Calculations on the reaction Co(EtCp)* → Co* + (EtCp)* on Co/Si-terminated CoSi2(110) with rev-vdW-DF2 yield a Co-C distance in the transition state (breaking bond) of 2.79 Å, a magnitude of the transition state's imaginary frequency (rigid slab) of 23 cm-1, a net Bader charge on the adsorbate in the transition state of -0.43 e and a zero-point correction to the forward barrier of -0.08 eV.